Simulation summary

When the recoil ejection of HfF3 from the surface of fluorinated m-HfO2(001) (7.6 bridging F nm⁻²), further modified with 0.9 nm⁻² of O each replaced by 2 F (23.94 eV outward normal kick, whole HfF3 moiety with shared ligands, anchored by 4 Hf-O and 3 F-Hf bonds, Hf 2.30 Å below the highest atom, 1.06 nm² cell, 0 K, 1 trajectory) is calculated with r²SCAN molecular dynamics (remark: may be off, as the trajectory didn't conserve energy well), the ΔPE at 13.29 fs is 2.92 eV, the ΔPE at 26.16 fs is 5.76 eV, the ΔPE at 39.89 fs is 7.74 eV, the ΔPE at 54.9 fs is 9.12 eV, the ΔPE at 72.59 fs is 11.36 eV and the ΔPE at 90.39 fs is 11.25 eV.
We ran r²SCAN molecular dynamics on one impact of a neutral 25 eV Xe atom on F/Si(100)-(2×1) (two F per dimer, one on each atom) (normal incidence, b = 1.31 Å and 0.63 Å to Si atoms at 2.5 Å and 3.9 Å below the top respectively, Ts = 0 K, depth counted from the highest atom of the host, positive below) (remark: one trajectory, not a mean) and found that its ΔPE at 675.1 fs is 13.96 eV.
We ran r²SCAN molecular dynamics on the recoil ejection of TiCl from the surface of pristine TiN(100) after an uptake of 5.6 Cl atoms nm⁻² (COM kick to TiCl along the outward normal, E_recoil = 8.294 eV, 5 Ti-N bonds to slab, group's Ti at depth 2.25 Å from topmost atom, A_cell = 0.71 nm², T = 0 K, one run) and found that its ΔPE at 13.46 fs is 0.85 eV, its ΔPE at 24.62 fs is 2.22 eV, its ΔPE at 39.5 fs is 4.23 eV, its ΔPE at 59.07 fs is 5.21 eV, its ΔPE at 87.14 fs is 6.28 eV and its ΔPE at 118.01 fs is 6.75 eV.
We ran r²SCAN molecular dynamics on one impact of a neutral 25 eV Ar atom on amorphous SiO2 with 4.1 Si-CH3 per nm² (normal incidence (θ = 0°), target point 0.1 Å from the highest Si atom, passing 1.28 Å from H 1.7 Å above the top and 1.40 Å from C 0.8 Å above the top, slab held at 0 K, depth below the uppermost host atom (negative values above it)) (remark: the total energy wasn't well conserved; one trajectory, not a mean; a learned potential made the glass) and found that its ΔPE at 535.2 fs is 5.44 eV.
We ran r²SCAN molecular dynamics on one impact of a neutral 25 eV Xe atom on p(2×1)-O/Mo(110) with O at 0.5 ML in 3-fold hollow sites (θ = 0°, aim point 0.1 Å from the topmost Mo atom, impact parameters 1.77 Å to O at 1.1 Å above the top and 1.78 Å to O at 1.1 Å above the top, T = 0 K, depth positive below the host's topmost atom and negative above) (remark: one trajectory, not a mean) and found that its ΔPE at 1.3 fs is -0.05 eV, its ΔPE at 11.6 fs is -0.01 eV, its ΔPE at 22.3 fs is 0.45 eV, its ΔPE at 33.3 fs is 2.24 eV, its ΔPE at 45.2 fs is 8.66 eV and its ΔPE at 51 fs is 13.00 eV.
We ran r²SCAN molecular dynamics on one impact of a neutral 25 eV Ar atom on (0001) surface of β-Si3N4 bearing 6.0 F and 6.0 NH per nm² (at normal incidence onto a 0 K slab, aimed 0.1 Å from the highest Si, flight line 0.93 Å from F (1.1 Å above the top) and 0.10 Å from Si (0.1 Å below the top), depth below the top host atom, heights above it negative) (remark: one trajectory, not a mean) and found that its ΔPE at 1.2 fs is -0.01 eV, its ΔPE at 7.1 fs is 0.12 eV, its ΔPE at 13.1 fs is 1.59 eV, its ΔPE at 19.5 fs is 6.47 eV, its ΔPE at 21 fs is 6.78 eV and its ΔPE at 28.2 fs is 6.18 eV.
When one impact of a neutral 25 eV Ar atom on bare amorphous Al2O3 (incident along the normal, aimed at a point 0.1 Å from the middle of the widest gap between the top atoms, on a line that passes 0.60 Å from O 1.6 Å below the top and 1.78 Å from Al 1.7 Å below the top, slab at 0 K, depths below the host's highest atom, negative above it) is calculated with r²SCAN molecular dynamics (remark: the total energy wasn't well conserved; one trajectory, not a mean; a learned potential made the glass), the ΔPE at 264 fs is 7.40 eV.